First-principles data

At the r²SCAN+rVV10 level, SiH2Se (Pnna, #52) shows a number of 3p electrons per silicon atom in filled states of 2.3, a number of 1s electrons per hydrogen atom in filled states of 1.1, a barycentre of the filled part of the H 1s band referenced to the valence band edge E_v of -4.28 eV, a number of 4p electrons per selenium atom in filled states of 4.5 and a barycentre of the filled part of the Se 4p band referenced to the valence band edge E_v of -2.06 eV.
At the r²SCAN level, the Mg-Ru-Al compound MgRuAl4 (Pmma, #51) shows a number of 4d electrons per ruthenium atom in filled states of 7.8, a DOS-weighted average of E − E_F over occupied Ru 4d states of -2.75 eV, a number of 3p electrons per aluminum atom in filled states of 2.3 and a DOS-weighted average of E − E_F over occupied Al 3p states of -3.72 eV.
At the r²SCAN+U level, NiGeF6 (R-3, #148) shows a number of 2p electrons per fluorine atom in filled states of 5.6 and a barycentre of the filled part of the F 2p band referenced to the valence band edge E_v of -2.81 eV.
At the r²SCAN level, Ag3(NO3)2(N3) (Cmc21, #36) shows a number of 4d electrons per silver atom in filled states of 9.9, a barycentre of the filled part of the Ag 4d band referenced to the valence band edge E_v of -1.94 eV, a number of 2p electrons per nitrogen atom in filled states of 2.7, a barycentre of the filled part of the N 2p band referenced to the valence band edge E_v of -6.58 eV, a number of 2p electrons per oxygen atom in filled states of 4.5 and a barycentre of the filled part of the O 2p band referenced to the valence band edge E_v of -4.39 eV.
At the r²SCAN level, the V-Mo-Cr compound V3Mo2Cr (Cmmm, #65) shows a number of 3d electrons per vanadium atom in filled states of 3.9, a DOS-weighted average of E − E_F over occupied V 3d states of -1.49 eV, a number of 4d electrons per molybdenum atom in filled states of 5.3, a DOS-weighted average of E − E_F over occupied Mo 4d states of -2.44 eV, a number of 3d electrons per chromium atom in filled states of 5.1 and a DOS-weighted average of E − E_F over occupied Cr 3d states of -1.75 eV.
At the r²SCAN level, the palladium bismuth antimonide Pd8Bi2Sb (Immm, #71) shows a number of 4d electrons per palladium atom in filled states of 9.4, a DOS-weighted average of E − E_F over occupied Pd 4d states of -2.89 eV, a number of 6s electrons per bismuth atom in filled states of 1.7, a DOS-weighted average of E − E_F over occupied Bi 6s states of -11.32 eV, a number of 6p electrons per bismuth atom in filled states of 3.1 and a DOS-weighted average of E − E_F over occupied Bi 6p states of -3.95 eV.
At the r²SCAN level, the Mg-Hf-Ag-In compound MgHfAgIn (P4mm, #99) shows a number of 5p electrons per indium atom in filled states of 2.6 and a DOS-weighted average of E − E_F over occupied In 5p states of -3.07 eV.
According to r²SCAN, the neodymium rhenium oxide Nd4Re2O11 (P42/n, #86) has a number of 5d electrons per neodymium atom in filled states of 1.2, a barycentre of the filled part of the Nd 5d band referenced to the valence band edge E_v of -4.49 eV, a number of 5d electrons per rhenium atom in filled states of 4.3, a barycentre of the filled part of the Re 5d band referenced to the valence band edge E_v of -5.43 eV, a number of 2p electrons per oxygen atom in filled states of 4.8 and a barycentre of the filled part of the O 2p band referenced to the valence band edge E_v of -4.17 eV.
According to r²SCAN+U, NiGa2TeO6 (C2/c, #15) has a number of 3d electrons per nickel atom in filled states of 8.2, a barycentre of the filled part of the Ni 3d band referenced to the valence band edge E_v of -3.15 eV, a number of 4s electrons per gallium atom in filled states of 0.5, a barycentre of the filled part of the Ga 4s band referenced to the valence band edge E_v of -6.31 eV, a number of 4p electrons per gallium atom in filled states of 0.8 and a barycentre of the filled part of the Ga 4p band referenced to the valence band edge E_v of -4.21 eV.
At the r²SCAN level, the Sr-Pd-Al compound SrPd2Al10 (Cmcm, #63) shows a number of 4d electrons per palladium atom in filled states of 9.3, a DOS-weighted average of E − E_F over occupied Pd 4d states of -4.76 eV, a number of 3p electrons per aluminum atom in filled states of 2.2 and a DOS-weighted average of E − E_F over occupied Al 3p states of -4.26 eV.
At the r²SCAN+rVV10 level, La4Sb2PN2 (C2/m, #12) shows a number of 5p electrons per antimony atom in filled states of 3.6, a DOS-weighted average of E − E_F over occupied Sb 5p states of -1.80 eV, a number of 3p electrons per phosphorus atom in filled states of 3.8, a DOS-weighted average of E − E_F over occupied P 3p states of -1.31 eV, a number of 2p electrons per nitrogen atom in filled states of 3.8 and a DOS-weighted average of E − E_F over occupied N 2p states of -1.78 eV.
According to r²SCAN, weberite-type La3NbO7 (Pnma, #62) has a number of 5d electrons per lanthanum atom in filled states of 1.1, a barycentre of the filled part of the La 5d band referenced to the valence band edge E_v of -2.04 eV, a number of 4f electrons per lanthanum atom in filled states of 0.2, a barycentre of the filled part of the La 4f band referenced to the valence band edge E_v of -1.05 eV, a number of 4d electrons per niobium atom in filled states of 2.5 and a barycentre of the filled part of the Nb 4d band referenced to the valence band edge E_v of -3.42 eV.
At the r²SCAN level, the yttrium rhodium iridium phosphide Y2Rh3IrP4 (P-4m2, #115) shows a number of 3p electrons per phosphorus atom in filled states of 3.5 and a DOS-weighted average of E − E_F over occupied P 3p states of -5.13 eV.
According to r²SCAN, the palladium indium silicide Pd8InSi2 (C2/m, #12) has a number of 3p electrons per silicon atom in filled states of 2.6 and a DOS-weighted average of E − E_F over occupied Si 3p states of -4.56 eV.
At the r²SCAN level, the praseodymium scandium silicide PrScSi (I4/mmm, #139) shows a number of 5d electrons per praseodymium atom in filled states of 2.2, a DOS-weighted average of E − E_F over occupied Pr 5d states of -1.58 eV, a number of 3d electrons per scandium atom in filled states of 1.8, a DOS-weighted average of E − E_F over occupied Sc 3d states of -1.48 eV, a number of 3p electrons per silicon atom in filled states of 3.3 and a DOS-weighted average of E − E_F over occupied Si 3p states of -1.97 eV.
At the r²SCAN level, the Ti-Ni-Pt compound TiNiPt2 (P4/mmm, #123) shows a number of 3d electrons per titanium atom in filled states of 2.8, a DOS-weighted average of E − E_F over occupied Ti 3d states of -3.49 eV, a number of 3d electrons per nickel atom in filled states of 8.9, a DOS-weighted average of E − E_F over occupied Ni 3d states of -2.04 eV, a number of 5d electrons per platinum atom in filled states of 8.9 and a DOS-weighted average of E − E_F over occupied Pt 5d states of -4.49 eV.
At the r²SCAN level, the zirconium tantalum indium carbide Zr2Ta4In3C3 (C2/c, #15) shows a number of 4d electrons per zirconium atom in filled states of 3.0, a DOS-weighted average of E − E_F over occupied Zr 4d states of -3.05 eV, a number of 5d electrons per tantalum atom in filled states of 3.9, a DOS-weighted average of E − E_F over occupied Ta 5d states of -3.33 eV, a number of 5s electrons per indium atom in filled states of 1.1 and a DOS-weighted average of E − E_F over occupied In 5s states of -6.13 eV.
According to r²SCAN+rVV10, the strontium yttrium silver chloride SrYAgCl6 (P-31c, #163) has a number of 4d electrons per silver atom in filled states of 9.9, a barycentre of the filled part of the Ag 4d band referenced to the valence band edge E_v of -1.36 eV, a number of 4d electrons per yttrium atom in filled states of 1.6, a number of 3p electrons per chlorine atom in filled states of 5.6 and a barycentre of the filled part of the Cl 3p band referenced to the valence band edge E_v of -2.49 eV.
According to r²SCAN, the Mn-Rh-Ir compound MnRh5Ir2 (I4/mmm, #139) has a number of 3d electrons per manganese atom in filled states of 5.5, a DOS-weighted average of E − E_F over occupied Mn 3d states of -2.91 eV, a number of 4d electrons per rhodium atom in filled states of 8.2, a DOS-weighted average of E − E_F over occupied Rh 4d states of -3.04 eV, a number of 5d electrons per iridium atom in filled states of 7.8 and a DOS-weighted average of E − E_F over occupied Ir 5d states of -3.84 eV.
At the r²SCAN level, SrZn2O3 (Immm) shows a number of 3d electrons per zinc atom in filled states of 9.9, a barycentre of the filled part of the Zn 3d band referenced to the valence band edge E_v of -5.18 eV, a number of 2p electrons per oxygen atom in filled states of 5.4 and a barycentre of the filled part of the O 2p band referenced to the valence band edge E_v of -2.82 eV.
According to r²SCAN, Gd3NiPdAgIn3 (P-6, #174) has a number of 5p electrons per indium atom in filled states of 2.3 and a DOS-weighted average of E − E_F over occupied In 5p states of -2.39 eV.
According to r²SCAN+rVV10, the cesium lanthanum cadmium selenide CsLaCdSe3 (Cmcm, #63) has a number of 5p electrons per cesium atom in filled states of 6.0, a barycentre of the filled part of the Cs 5p band referenced to the valence band edge E_v of -7.62 eV, a number of 5d electrons per lanthanum atom in filled states of 1.8, a number of 4f electrons per lanthanum atom in filled states of 0.2, a barycentre of the filled part of the La 4f band referenced to the valence band edge E_v of -0.67 eV and a number of 4d electrons per cadmium atom in filled states of 10.
According to r²SCAN, La2MgPt3Si4 (P-4m2) has a number of 3p electrons per silicon atom in filled states of 3.0 and a DOS-weighted average of E − E_F over occupied Si 3p states of -3.40 eV.
According to r²SCAN, the Ni-Cu-Ga compound Ni15Cu4Ga (P4/mmm, #123) has a number of 3d electrons per nickel atom in filled states of 8.9, a DOS-weighted average of E − E_F over occupied Ni 3d states of -1.95 eV, a number of 3d electrons per copper atom in filled states of 9.7, a DOS-weighted average of E − E_F over occupied Cu 3d states of -3.10 eV, a number of 4s electrons per gallium atom in filled states of 1.3 and a DOS-weighted average of E − E_F over occupied Ga 4s states of -7.75 eV.